Relaxed structures from a DFT study of these cases:
- B on Si's site with added H near the interface of SiO2 on Si(001)
- B on Si's site near the interface of SiO2 on Si(001)

They can include metastable forms and reference structures, such as a clean host or a free molecule. Learned potentials proposed many of the starting structures, and made any amorphous part.

A periodic cell (BH6O86Si165, charge -1), relaxed in r2SCAN:
258
Lattice="12.1738 0 0 0 12.1738 0 -0.3008 0.1299 29.8115" pbc="T T T"
O 0.963 8.33 0.006
O 5.967 6.08 0.097
Si 9.355 11.25 0.121
O 3.81 1.389 0.216
Si 2.46 8.954 0.404
Si 2.259 0.922 0.545
O 10.408 10.086 0.492
Si 4.478 5.556 0.63
Si 11.727 7.678 0.642
Si 7.108 10.572 0.632
Si 5.292 1.921 0.694
Si 11.901 3.914 0.737
Si 7.457 6.627 0.662
Si 9.553 3.286 0.897
O 9.87 0.305 1.025
Si 2.313 10.983 1.69
Si 3.509 7.341 1.825
Si 6.104 0.082 1.932
Si 7.194 8.594 1.934
Si 10.899 9.43 1.938
Si 1.106 2.434 1.951
Si 8.403 4.973 2.032
Si 12.092 5.871 1.995
Si 4.815 3.74 2.062
Si 9.65 1.399 2.228
Si 5.313 8.015 3.245
Si 0.501 10.424 3.178
Si 4.16 11.566 3.158
Si 2.909 3.148 3.315
Si 1.754 6.649 3.268
Si 9.025 9.099 3.342
Si 7.791 0.696 3.445
Si 6.629 4.293 3.411
Si 10.232 5.562 3.394
Si 11.569 1.79 3.458
Si 3.524 1.229 4.571
Si 5.973 6.184 4.648
Si 1.106 8.556 4.558
Si 4.731 9.807 4.64
Si 10.856 3.685 4.705
Si 2.346 4.922 4.729
Si 8.42 10.968 4.685
Si 12.101 12.118 4.738
Si 7.182 2.491 4.796
Si 9.63 7.348 4.773
Si 1.755 0.622 6.032
Si 5.306 1.847 6.032
Si 4.178 5.54 6.048
Si 11.498 7.982 6.035
Si 2.908 9.165 5.992
Si 6.569 10.376 6.028
Si 9.039 3.082 6.091
Si 0.499 4.316 6.059
Si 7.775 6.74 6.072
Si 10.232 11.57 6.068
Si 9.63 1.243 7.423
Si 1.113 2.465 7.387
Si 4.744 3.69 7.394
Si 8.399 4.909 7.432
Si 12.07 6.144 7.408
Si 3.536 7.358 7.397
Si 7.173 8.562 7.423
Si 10.85 9.767 7.439
Si 2.329 10.979 7.399
Si 5.948 12.205 7.394
Si 7.771 0.656 8.759
Si 11.459 1.874 8.765
Si 2.926 3.097 8.76
Si 6.563 4.282 8.775
Si 10.237 5.531 8.771
Si 1.718 6.733 8.77
Si 5.355 7.946 8.788
Si 9.008 9.147 8.786
Si 0.5 10.413 8.781
Si 4.136 11.591 8.774
Si 12.066 0.076 10.145
Si 3.527 1.271 10.122
Si 10.859 3.705 10.137
Si 2.324 4.905 10.143
Si 1.087 8.561 10.11
Si 4.743 9.774 10.135
Si 8.388 11.002 10.104
Si 7.162 2.474 10.151
Si 5.948 6.098 10.155
Si 9.6 7.313 10.162
Si 1.708 0.717 11.516
Si 5.322 1.883 11.522
Si 9.007 3.106 11.477
Si 0.52 4.286 11.522
Si 4.125 5.508 11.543
Si 7.773 6.684 11.537
Si 11.448 7.931 11.481
Si 2.906 9.149 11.467
Si 6.568 10.408 11.477
Si 10.208 11.626 11.454
Si 9.613 1.286 12.815
Si 7.138 8.563 12.81
Si 10.792 9.778 12.775
Si 2.303 11.004 12.76
Si 5.962 0.056 12.86
Si 4.672 3.675 12.941
Si 8.389 4.853 12.941
Si -0.061 6.123 12.855
Si 3.482 7.35 12.877
Si 1.125 2.508 12.983
Si 8.956 9.189 14.132
Si 0.467 10.389 14.065
Si 4.093 11.592 14.149
Si 7.802 0.737 14.2
Si 11.391 1.87 14.234
Si 10.316 5.483 14.199
Si 5.315 8.006 14.188
Si 6.498 4.249 14.299
Si 1.723 6.691 14.311
Si 2.902 3.16 14.468
Si 9.677 7.369 15.422
Si 5.921 6.197 15.516
Si 1.077 8.624 15.473
Si 8.374 11.046 15.479
Si 12.007 12.138 15.473
Si 3.526 1.149 15.628
Si 4.717 9.821 15.577
Si 7.051 2.393 15.749
Si 10.765 3.649 15.664
Si 2.239 5.009 15.925
Si 7.894 6.602 16.671
Si 1.725 0.193 16.819
O 11.935 3.69 16.785
Si 11.335 8.328 16.774
Si 6.417 10.94 16.773
Si 10.295 11.266 16.82
Si 8.744 3.554 16.901
Si 2.77 9.442 16.87
Si 5.481 1.035 16.986
Si 4.241 5.644 17.041
O 8.172 5.073 17.185
O 10.758 9.764 17.325
O 2.25 10.909 17.392
B 0.771 4.47 17.476
H 4.742 4.442 17.778
O 7.807 7.662 17.91
H 10.056 12.1 18.026
O 1.231 1.018 18.124
O 11.751 7.452 18.061
O 3.03 8.495 18.201
O 6.882 10.208 18.184
O 9.119 3.071 18.424
O 1.503 3.664 18.431
Si -0.18 5.926 18.608
Si 4.125 7.369 18.666
O 10.457 5.362 18.828
Si 7.009 8.723 18.819
O 5.508 8.162 18.993
Si 1.693 2.232 19.091
Si 4.694 1.27 19.231
O 3.279 2.046 19.394
Si 9.694 4.133 19.524
O 4.501 11.929 19.84
O 0.462 6.148 20.095
O 5.744 2.08 20.167
O 3.732 6.77 20.157
O 7.828 8.843 20.205
O 10.739 3.353 20.45
O 8.482 4.725 20.408
O 0.835 2.011 20.463
H 2.217 11.037 20.552
O 6.102 5.742 20.754
H 2.393 7.892 21.014
Si 3.551 11.359 21.048
O 8.104 1.496 21.101
O 8.745 11.148 21.141
O 10.671 0.83 21.167
Si 11.574 2.193 21.164
Si 4.742 6.363 21.377
Si 6.641 2.038 21.504
Si 7.321 4.958 21.475
Si 0.525 6.851 21.531
Si 8.142 9.701 21.536
O 1.649 8.009 21.616
Si 9.179 0.432 21.663
O 4.22 10.039 21.704
O 11.302 7.55 21.969
O 6.788 3.545 22.07
O 3.453 0.32 22.206
O 5.127 7.67 22.241
O 4.048 5.229 22.295
O 6.754 9.823 22.35
O 9.228 9.007 22.488
O 0.809 5.651 22.593
Si 5.273 9.235 22.61
O 5.952 1.106 22.654
O 11.792 2.669 22.7
O 7.789 5.861 22.745
Si 4.417 1.134 23.203
O 3.947 2.673 23.154
O 9.959 4.552 23.191
Si 10.429 8.182 23.155
O 9.066 0.515 23.282
Si 3.909 4.223 23.552
Si 11.02 3.518 23.833
Si 8.959 5.647 23.84
Si 1.107 5.303 24.125
O 9.77 7.019 24.086
O 11.333 9.099 24.154
O 5.005 9.419 24.21
O 2.482 4.483 24.252
O 11.348 0.237 24.433
Si 9.899 0.934 24.589
O 4.307 0.464 24.688
O -0.073 4.346 24.71
O 5.067 4.509 24.66
O 10.143 2.52 24.755
O 1.752 11.991 24.937
O 1.206 6.663 24.983
O 4.801 7.044 25.148
O 8.384 5.119 25.252
Si 5.449 8.491 25.464
O 7.077 8.469 25.606
Si 0.269 12.133 25.571
Si 3.135 12.274 25.746
Si 4.952 5.601 25.849
Si 11.212 9.343 25.76
O 9.136 0.445 25.908
O 9.618 9.407 26.035
O -0.201 10.711 26.232
Si 1.148 7.358 26.435
O 2.282 8.513 26.497
O 0.348 1.278 26.553
O 11.885 8.105 26.581
Si 8.111 9.257 26.585
O 2.941 1.381 26.733
Si 7.755 5.071 26.73
O 6.281 5.731 26.75
O 3.343 10.997 26.715
O 3.687 5.207 26.755
O 7.499 10.748 26.776
O 4.838 8.962 26.896
O 7.471 3.547 27.177
Si 8.312 12.091 27.169
Si 3.339 9.474 27.252
Si 1.578 1.903 27.45
O 1.754 3.526 27.613
O 1.394 6.188 27.552
O 7.29 1.028 27.731
Si 2.48 4.986 27.793
O 8.733 5.875 27.751
O 8.214 8.484 28.001
Si 7.29 2.505 28.39
O 9.33 11.721 28.37
Si 8.743 7.155 28.779
O 3.013 9.392 28.841
O 1.278 1.194 28.88
H -0.171 4.288 29.141
O 5.893 2.588 29.227
H 6.027 10.489 29.194
O 8.557 2.787 29.348
O 3.154 5.158 29.262
O 10.269 7.414 29.327

A periodic cell (BH6O86Si165, charge -1), relaxed in r2SCAN:
258
Lattice="12.1738 0 0 0 12.1738 0 -0.3008 0.1299 29.8115" pbc="T T T"
O 5.981 6.058 0.101
Si 9.35 11.244 0.113
O 3.813 1.384 0.202
Si 2.462 8.946 0.393
Si 2.263 0.921 0.534
O 10.412 10.081 0.464
Si 4.492 5.543 0.638
Si 11.724 7.675 0.615
Si 7.109 10.557 0.629
Si 5.289 1.919 0.697
Si 11.907 3.9 0.722
Si 7.465 6.602 0.682
Si 9.561 3.276 0.888
O 9.879 0.296 1.012
Si 2.323 10.976 1.669
Si 3.518 7.333 1.811
Si 6.113 0.075 1.92
Si 1.116 2.429 1.942
Si 7.204 8.579 1.93
Si 10.906 9.425 1.91
Si 8.415 4.95 2.039
Si 12.1 5.864 1.964
Si 4.821 3.729 2.071
Si 9.662 1.389 2.216
Si 0.513 10.411 3.148
Si 4.172 11.553 3.138
Si 1.762 6.634 3.245
Si 5.324 7.999 3.232
Si 2.917 3.133 3.312
Si 9.043 9.086 3.324
Si 7.805 0.682 3.429
Si 11.584 1.776 3.442
Si 6.643 4.271 3.412
Si 10.253 5.548 3.379
Si 1.12 8.543 4.527
Si 3.543 1.211 4.555
Si 5.992 6.17 4.634
Si 4.748 9.794 4.619
Si 10.881 3.672 4.687
Si 2.361 4.913 4.713
Si 8.444 10.954 4.661
Si -0.046 12.101 4.711
Si 7.204 2.469 4.789
Si 9.654 7.336 4.752
Si 1.78 0.599 6.011
Si 5.327 1.819 6.016
Si 0.523 4.298 6.043
Si 4.199 5.523 6.029
Si 7.801 6.725 6.049
Si 11.524 7.962 6.011
Si 2.922 9.149 5.958
Si 6.593 10.358 5.998
Si 10.267 11.547 6.036
Si 9.068 3.064 6.069
Si 9.677 1.219 7.384
Si 1.148 2.445 7.362
Si 4.776 3.668 7.368
Si 8.432 4.894 7.403
Si -0.074 6.127 7.386
Si 3.555 7.348 7.363
Si 7.204 8.551 7.394
Si 10.883 9.747 7.41
Si 2.355 10.955 7.374
Si 5.978 12.175 7.373
Si 7.825 0.621 8.707
Si 11.499 1.848 8.735
Si 2.963 3.07 8.733
Si 6.601 4.26 8.741
Si 10.271 5.51 8.744
Si 1.752 6.712 8.746
Si 5.376 7.941 8.74
Si 9.043 9.13 8.755
Si 0.533 10.382 8.755
Si 4.164 11.555 8.751
Si -0.072 0.044 10.11
Si 3.569 1.24 10.089
Si 7.243 2.438 10.084
Si 10.902 3.68 10.102
Si 2.368 4.881 10.113
Si 5.974 6.098 10.087
Si 9.637 7.298 10.124
Si 1.122 8.534 10.092
Si 4.774 9.744 10.125
Si 8.437 10.983 10.076
Si 5.419 1.822 11.431
Si 9.06 3.076 11.445
Si 6.613 10.395 11.445
Si 10.251 11.619 11.435
Si 1.747 0.67 11.475
Si 0.567 4.258 11.483
Si 4.183 5.484 11.495
Si 7.788 6.678 11.46
Si 11.483 7.904 11.457
Si 2.941 9.095 11.465
Si 10.834 9.762 12.742
Si 2.353 10.967 12.74
Si 9.702 1.284 12.817
Si 4.844 3.631 12.807
Si 8.421 4.863 12.844
Si -0.057 6.077 12.823
Si 7.18 8.545 12.758
Si 6.034 12.215 12.838
Si 1.161 2.463 12.923
Si 3.517 7.28 12.888
Si 0.511 10.362 14.043
Si 10.3 5.425 14.127
Si 8.99 9.182 14.092
Si 4.161 11.551 14.117
Si 7.873 0.739 14.189
Si 3.094 3.009 14.224
Si 5.374 7.98 14.156
Si 11.442 1.946 14.267
Si 6.609 4.207 14.254
Si 1.717 6.596 14.316
Si 9.744 7.355 15.337
Si 6.058 6.176 15.445
Si -0.116 12.147 15.429
Si 1.138 8.578 15.451
Si 8.418 11.031 15.457
Si 3.606 1.11 15.592
Si 4.792 9.794 15.551
Si 10.993 3.808 15.655
Si 2.625 4.802 15.686
Si 7.202 2.407 15.774
Si 8.005 6.609 16.635
Si 11.375 8.311 16.71
Si 1.77 0.177 16.784
Si 8.978 3.607 16.838
O 1.913 3.776 16.805
Si 2.835 9.421 16.82
Si 6.47 10.934 16.773
Si 10.352 11.258 16.773
Si 5.55 1.05 16.975
Si 4.417 5.643 16.999
O 8.353 5.107 17.175
O 10.811 9.747 17.267
O 2.309 10.887 17.338
H 4.912 4.451 17.759
O 7.847 7.662 17.877
B 1.315 3.912 18.015
O 11.749 7.448 18.027
H 10.114 12.074 17.992
O 1.259 0.948 18.128
O 3.079 8.477 18.158
O 6.906 10.191 18.192
O 0.791 5.109 18.323
O 9.304 3.142 18.395
Si 4.16 7.351 18.639
Si 7.045 8.698 18.808
Si 11.931 6.163 18.954
O 5.546 8.128 19.002
Si 1.628 2.208 19.087
O 10.481 5.498 19.145
Si 4.665 1.303 19.204
O 3.247 2.108 19.345
Si 9.705 4.151 19.597
O 4.435 11.967 19.831
O 3.721 6.699 20.081
O 5.695 2.101 20.178
O 7.871 8.802 20.2
O 0.493 6.656 20.285
O 8.409 4.638 20.415
O 0.8 1.959 20.485
O 10.742 3.364 20.529
H 2.142 11.089 20.525
O 6.062 5.718 20.785
Si 3.482 11.399 21.028
O 8.048 1.481 21.114
O 8.723 11.135 21.116
O 10.626 0.825 21.192
Si 11.551 2.168 21.212
Si 4.679 6.352 21.349
Si 6.588 2.035 21.518
Si 7.276 4.935 21.5
Si 8.085 9.706 21.522
H 2.138 8.645 21.599
Si 9.129 0.417 21.665
O 4.075 10.036 21.689
Si 0.535 7.062 21.821
O 6.743 3.53 22.118
O 11.297 7.789 22.113
O 3.38 0.341 22.198
O 5.059 7.682 22.184
O 1.812 7.975 22.203
O 6.636 9.874 22.213
O 3.976 5.234 22.285
O 9.087 9.054 22.599
Si 5.189 9.244 22.552
O 5.882 1.1 22.654
O 11.777 2.641 22.749
O 0.647 5.711 22.705
O 7.789 5.857 22.738
Si 4.348 1.146 23.202
O 3.879 2.685 23.16
O 9.967 4.578 23.217
O 9.014 0.468 23.283
Si 10.325 8.291 23.28
Si 3.843 4.239 23.549
Si 10.979 3.497 23.865
Si 8.942 5.657 23.853
O 9.722 7.045 24.131
Si 1.025 5.295 24.212
O 4.99 9.432 24.16
O 2.417 4.505 24.251
O 11.213 9.207 24.286
O 11.284 0.233 24.481
Si 9.824 0.912 24.596
O 4.238 0.463 24.678
O 10.049 2.505 24.738
O 5.003 4.521 24.656
O -0.118 4.288 24.782
O 1.682 11.998 24.973
O 1.104 6.639 25.088
O 4.796 7.061 25.107
O 8.348 5.112 25.247
Si 5.428 8.513 25.425
O 7.054 8.499 25.601
Si 0.209 12.171 25.625
Si 3.08 0.115 25.755
Si 4.914 5.627 25.833
O 9.04 0.428 25.9
Si 11.153 9.408 25.898
O 9.566 9.443 26.188
O -0.256 10.778 26.351
Si 1.101 7.387 26.513
O 2.246 8.532 26.496
O 0.305 1.343 26.563
Si 8.034 9.267 26.65
O 2.903 1.411 26.723
Si 7.719 5.079 26.727
O 3.634 5.282 26.738
O 6.243 5.735 26.737
O 11.853 8.158 26.674
O 3.305 11.018 26.726
O 7.41 10.753 26.832
O 4.808 8.983 26.851
O 7.443 3.557 27.18
Si 3.317 9.487 27.242
Si 8.247 12.092 27.188
Si 1.552 1.945 27.453
O 1.738 3.566 27.607
O 1.376 6.235 27.642
O 8.705 5.888 27.734
O 7.243 1.041 27.751
Si 2.466 5.022 27.814
O 8.103 8.464 28.049
Si 7.272 2.52 28.399
O 9.298 11.73 28.36
Si 8.718 7.146 28.791
O 3.021 9.381 28.832
O 1.269 1.219 28.875
H -0.172 4.262 29.121
O 5.883 2.621 29.241
H 6.023 10.474 29.196
O 8.555 2.789 29.338
O 3.179 5.138 29.264
O 10.256 7.427 29.299
O 0.664 8.458 29.797

A periodic cell (BH6O86Si165, charge -1), relaxed in r2SCAN:
258
Lattice="12.1738 0 0 0 12.1738 0 -0.3008 0.1299 29.8115" pbc="T T T"
O 0.968 8.317 0.006
O 5.973 6.059 0.105
Si 9.361 11.243 0.108
O 3.815 1.377 0.215
Si 2.464 8.941 0.407
Si 2.263 0.915 0.544
O 10.422 10.087 0.485
Si 4.484 5.541 0.643
Si 11.728 7.67 0.64
Si 7.118 10.556 0.633
Si 5.294 1.909 0.706
Si 11.911 3.901 0.742
Si 7.462 6.608 0.674
Si 9.562 3.278 0.9
O 9.871 0.306 1.004
Si 2.324 10.972 1.688
Si 3.52 7.33 1.83
Si 6.116 0.067 1.934
Si 7.206 8.579 1.938
Si 10.909 9.425 1.93
Si 1.118 2.423 1.958
Si 8.414 4.958 2.042
Si 12.102 5.861 1.992
Si 4.823 3.725 2.076
Si 9.661 1.385 2.223
Si 0.516 10.405 3.176
Si 4.175 11.548 3.159
Si 2.921 3.128 3.326
Si 1.766 6.63 3.27
Si 5.327 7.997 3.25
Si 9.042 9.082 3.341
Si 7.807 0.676 3.445
Si 6.644 4.273 3.42
Si 10.248 5.543 3.398
Si 11.581 1.768 3.457
Si 3.545 1.208 4.577
Si 1.125 8.537 4.557
Si 4.751 9.79 4.643
Si 10.874 3.664 4.706
Si 2.364 4.905 4.734
Si 5.992 6.167 4.655
Si 8.442 10.949 4.684
Si 12.124 12.098 4.737
Si 7.203 2.469 4.801
Si 9.651 7.331 4.773
Si 1.778 0.596 6.035
Si 5.331 1.821 6.039
Si 11.521 7.957 6.035
Si 2.93 9.142 5.991
Si 6.593 10.355 6.029
Si 9.062 3.059 6.094
Si 0.519 4.292 6.061
Si 4.2 5.515 6.055
Si 7.799 6.723 6.076
Si 10.259 11.544 6.066
Si 9.663 1.216 7.42
Si 1.139 2.442 7.388
Si 4.773 3.663 7.402
Si 8.425 4.889 7.432
Si 12.097 6.12 7.41
Si 3.564 7.338 7.399
Si 7.202 8.546 7.429
Si 10.877 9.741 7.437
Si 2.355 10.952 7.401
Si 5.981 12.179 7.401
Si 7.815 0.627 8.761
Si 11.489 1.845 8.766
Si 2.952 3.065 8.762
Si 6.596 4.258 8.781
Si 10.265 5.506 8.771
Si 1.749 6.708 8.77
Si 5.386 7.92 8.79
Si 9.04 9.131 8.794
Si 0.527 10.377 8.78
Si 4.167 11.556 8.774
Si 3.556 1.232 10.117
Si 7.222 2.447 10.146
Si 10.891 3.679 10.135
Si 2.363 4.881 10.141
Si 1.117 8.53 10.117
Si 4.775 9.742 10.145
Si 8.431 10.984 10.125
Si -0.081 12.212 10.138
Si 5.983 6.077 10.162
Si 9.63 7.289 10.158
Si 1.737 0.651 11.505
Si 5.376 1.84 11.483
Si 9.054 3.09 11.498
Si 0.559 4.261 11.508
Si 7.814 6.657 11.54
Si 11.473 7.903 11.483
Si 2.94 9.104 11.478
Si 6.604 10.376 11.484
Si 10.253 11.62 11.484
Si 4.163 5.477 11.55
Si -0.047 6.086 12.85
Si 7.177 8.529 12.817
Si 10.824 9.751 12.783
Si 2.326 10.945 12.782
Si 5.994 12.207 12.847
Si 9.69 1.294 12.861
Si 1.171 2.46 12.93
Si 4.778 3.628 12.901
Si 3.508 7.31 12.904
Si 8.454 4.849 12.962
Si 8.987 9.175 14.143
Si 0.493 10.311 14.103
Si 4.135 11.539 14.145
Si 7.828 0.733 14.18
Si 10.374 5.45 14.249
Si 5.361 7.954 14.2
Si 11.481 1.934 14.277
Si 3.007 3.03 14.346
Si 6.571 4.212 14.307
Si 1.724 6.629 14.315
Si 9.72 7.371 15.447
Si -0.109 12.143 15.424
Si 5.947 6.137 15.535
Si 8.37 11.048 15.459
Si 3.586 1.093 15.629
Si 1.052 8.528 15.559
Si 4.76 9.774 15.572
Si 7.183 2.386 15.768
Si 11.103 3.755 15.773
Si 2.32 4.809 15.753
Si 7.938 6.565 16.667
Si 10.291 11.398 16.746
Si 1.764 0.113 16.808
Si 2.808 9.362 16.843
Si 6.433 10.919 16.793
Si 8.973 3.547 16.869
Si 11.266 8.423 16.89
Si 5.538 1.051 17.001
Si 4.231 5.545 17.024
B 0.737 4.364 17.068
O 8.309 5.04 17.128
O 10.733 9.912 17.285
O 2.295 10.829 17.353
O 0.421 5.668 17.55
H 4.776 4.366 17.768
H 10.046 0.105 17.919
O 7.844 7.599 17.933
O 1.008 3.448 18.134
O 1.25 0.831 18.173
O 3.058 8.435 18.188
O 6.877 10.142 18.189
O 9.228 3.083 18.433
O 11.431 7.775 18.377
Si 4.123 7.286 18.649
Si 11.762 6.249 18.786
Si 7.016 8.654 18.821
Si 1.551 2.203 18.967
O 10.372 5.454 18.965
O 5.524 8.056 18.971
Si 4.567 1.385 19.181
O 3.173 2.253 19.196
Si 9.653 4.152 19.579
O 4.274 12.062 19.795
O 3.696 6.722 20.145
O 5.588 2.151 20.192
O 0.427 6.24 20.16
O 7.815 8.803 20.219
O 0.765 2.054 20.392
O 8.374 4.663 20.407
O 10.704 3.442 20.547
H 2.116 10.991 20.609
O 6.051 5.729 20.807
H 2.388 7.915 21.045
Si 3.444 11.41 21.046
O 10.589 0.884 21.116
O 7.982 1.458 21.054
O 8.725 11.14 21.119
Si 11.531 2.221 21.159
Si 4.689 6.371 21.394
Si 6.537 2.029 21.491
Si 7.258 4.927 21.514
Si 8.126 9.694 21.53
Si 9.11 0.446 21.623
Si 0.534 6.889 21.625
O 1.701 8.001 21.716
O 4.231 10.14 21.677
O 11.317 7.598 22.039
O 6.729 3.513 22.112
O 3.322 0.364 22.21
O 5.052 7.72 22.2
O 3.994 5.261 22.343
O 6.738 9.823 22.342
O 9.212 9.024 22.504
O 5.853 1.071 22.622
O 0.79 5.646 22.635
Si 5.239 9.278 22.585
O 11.783 2.636 22.711
O 7.771 5.83 22.763
O 9.026 0.54 23.245
Si 4.331 1.138 23.199
O 3.904 2.691 23.173
O 9.967 4.561 23.2
Si 10.399 8.209 23.203
Si 3.877 4.236 23.587
Si 11.005 3.498 23.838
Si 8.95 5.637 23.853
O 9.734 7.026 24.101
Si 1.077 5.29 24.172
O 11.296 9.12 24.209
O 4.975 9.437 24.19
O 2.46 4.492 24.309
O 11.293 0.222 24.451
Si 9.845 0.926 24.573
O 4.246 0.451 24.675
O 10.102 2.511 24.745
O -0.092 4.308 24.733
O 5.047 4.509 24.684
O 1.136 6.655 25.023
O 1.695 11.988 24.952
O 4.796 7.051 25.13
O 8.382 5.1 25.262
Si 5.427 8.507 25.441
O 7.054 8.488 25.596
Si 0.218 12.145 25.595
Si 3.086 12.27 25.748
Si 11.178 9.36 25.816
O 9.06 0.432 25.877
Si 4.944 5.619 25.858
O 9.585 9.416 26.078
O -0.243 10.733 26.283
Si 1.114 7.363 26.471
O 2.255 8.512 26.499
O 0.312 1.3 26.563
O 11.858 8.122 26.631
Si 8.071 9.255 26.607
O 2.908 1.385 26.725
Si 7.746 5.069 26.738
O 6.28 5.749 26.748
O 3.303 10.998 26.72
O 3.679 5.249 26.774
O 7.455 10.742 26.809
O 4.814 8.971 26.874
O 7.447 3.55 27.187
Si 3.317 9.472 27.25
Si 8.281 12.086 27.172
Si 1.555 1.916 27.453
O 1.749 3.538 27.61
O 1.38 6.197 27.586
O 7.276 1.029 27.749
Si 2.474 4.997 27.81
O 8.732 5.866 27.755
O 8.172 8.461 28.011
Si 7.285 2.507 28.403
O 9.324 11.717 28.353
Si 8.736 7.143 28.788
O 3.013 9.377 28.84
O 1.273 1.202 28.883
H -0.162 4.268 29.144
O 5.893 2.592 29.245
H 6.028 10.47 29.202
O 8.562 2.791 29.347
O 3.153 5.144 29.278
O 10.264 7.415 29.325
